Calculated properties

* La2MgSi2S2 (space group R-3m), (10-14) surface: PBEsol surface energy σ 0.76 J/m2
* rhombohedral Ti2CoRu2IrAl2 (space group R3m), (0001) surface plane, NM calculation: r2SCAN (remark: may be polar) surface energy σ 3.13 J/m2
* Rb2Si4O9 (space group P-1), (001) surface: r2SCAN surface energy σ 0.24 J/m2
* cubic La4Ir6O19 (space group I23), (110) surface plane: r2SCAN surface energy σ 1.35 J/m2
* YAGG (Y3Ga3Al2O12), (100) surface plane: r2SCAN (remark: may be polar) surface energy σ 1.78 J/m2
* orthorhombic RuIr2ZnGa2Ge2 (space group Pnna), (102) surface plane: r2SCAN surface energy σ 1.72 J/m2
* orthorhombic Cs2VSe3 (space group Cmcm), (111) surface plane: r2SCAN surface energy σ 0.16 J/m2
* cubic MnAu3 (space group Pm-3m), (111) surface plane: r2SCAN surface energy σ 0.92 J/m2
* monoclinic NbTe2, (20-1) surface plane: r2SCAN+rVV10 surface energy σ 0.24 J/m2
* orthorhombic BPH4 (space group Pmmn), (100) surface plane: r2SCAN+rVV10 surface energy σ 0.10 J/m2
* orthorhombic YNb2N4 (space group Cmcm), (130) surface plane: r2SCAN surface energy σ 1.28 J/m2
* GeSiC2 (space group P3m1), (11-20) surface: r2SCAN surface energy σ 2.53 J/m2
* tetragonal Au2Be (space group I4/mmm), (105) surface plane: r2SCAN surface energy σ 1.02 J/m2
* monoclinic NaSc2Te4 (space group P2/m), (001) surface plane: r2SCAN surface energy σ 0.20 J/m2
* hexagonal Hf2BeAs2 (space group P6_3/mmc), (10-11) surface plane: r2SCAN (remark: perhaps lowered by a distortion) surface energy σ 0.81 J/m2
* orthorhombic Zn3Sn4O7 (space group Cmc2_1), (100) surface plane: r2SCAN surface energy σ 0.07 J/m2
* rhombohedral Ho6WN6F6 (space group R-3), (2-1-13) surface plane: r2SCAN surface energy σ 1.18 J/m2
* Cu3Ga (space group Pm-3m), (221) surface: r2SCAN surface energy σ 1.42 J/m2
* orthorhombic Na8CaPd (space group Cmcm), (101) surface plane: r2SCAN surface energy σ 0.32 J/m2
* cubic Mg6TiO8 (space group Fm-3m), (210) surface plane: r2SCAN surface energy σ 1.71 J/m2
* tetragonal Ag2ZnGeTe4 (space group I-4), (123) surface plane: r2SCAN+rVV10 (remark: may be polar) surface energy σ 0.49 J/m2
* tetragonal GeBr2 (space group P4_2/mnm), (101) surface plane: r2SCAN (remark: perhaps lowered by a distortion) surface energy σ 0.05 J/m2
* Rb3CuO2F2 (space group Immm), (105) surface: r2SCAN+rVV10 surface energy σ 0.40 J/m2
* garnet-type Li3Sm3Te2O12, (100) surface plane: r2SCAN (remark: may be polar) surface energy σ 1.67 J/m2